Computed values

formula, symmetry, case, theory, remark, surface energy [J/m²], experimental value
WTa5C6, "Cmmm, no. 65", "(010) facet, 13.4 Å thick", PET-OMAD-S (machine-learned potential), -, 1.5, -
ordered WGe0.5Si1.5, "Amm2, no. 38", "(010) facet, 4.6 Å thick", PET-OMat-S (machine-learned potential), -, 1.9, -
Au, Im-3m, "(111) surface, 3.7 Å film", GGA-PBEsol, -, 1.3, Au (Fm-3m): mean surface energy 1.35 J/m² (solid-vapor interface)
tetragonal CrB, -, "(110) facet, 5.1 Å thick", r²SCAN+rVV10, doubtful: it includes the strain energy of another functional's geometry, 3.4, -
Li2SiO3, "Cmc2_1, no. 36", "(110) facet, 9.3 Å thick", r²SCAN, -, 1.1, -
hexagonal NiTe, -, "(10-10) facet, 6.9 Å thick", CHGNet 0.3.0 (machine-learned potential), -, 0.3, -
In2SbBi, P21/m, "(010) surface, 9.7 Å film", SevenNet-l3i5 (machine-learned potential), -, 0.3, -
CdO, "P4_2/mnm, no. 136", "(001) facet, 7.2 Å thick", r²SCAN+rVV10, -, 1.2, "CdO (Fm-3m): mean surface energy 0.5 J/m² (rough surface enthalpy from heat of dissolution of powder, heat of solution calorimetry)"